Calculated properties

one-shot HSE06 on r²SCAN+rVV10 orbitals and geometries run on vacuum-separated ZrO2 (-101) slab containing 8 cation layers and constructed from the monoclinic structure (space group P21/c), 2×1 in-plane supercell, unpassivated (remark: not checked against measurements; the k-mesh can miss a band edge) finished: χ (bulk CBM, two-surface average) = 2.09 eV
r²SCAN+rVV10 run on vacuum-separated Hf0.5Zr0.5O2 (011) slab containing 8 cation layers and constructed from the monoclinic structure (space group P21/c), alternating Hf and Zr planes, 3 O replaced by NH per 38 Å² cell on each surface (remark: not checked against measurements; sensitive to the arrangement of H; the k-mesh can miss a band edge) finished: bulk-referenced EA on the higher-vacuum-level side of the slab = 1.38 eV, electron affinity (EA) based on the bulk conduction band edge, on the side where the vacuum level is lower = 1.35 eV
one-shot HSE06 on r²SCAN+rVV10 orbitals and geometries run on antipolar Pbca HfO2 (001) slab in vacuum (6 cation layers), indexed using lattice parameters 10.0, 5.2 and 5.0 Å, applied biaxial strain of +3%, nothing adsorbed (remark: not checked against measurements; the k-mesh can miss a band edge) finished: χ (bulk CBM, two-surface average) = 3.20 eV